DFT results

formula	symmetry	method	remark	result
Sr2LaAgF8	I4/mmm	r²SCAN	without LO-TO splitting	highest-frequency Γ mode without LO–TO splitting 403 1/cm
GeSi7	No. 121	PET-MAD-S 1.6 (machine-learned potential)	-	volume per atom 20 Å³/atom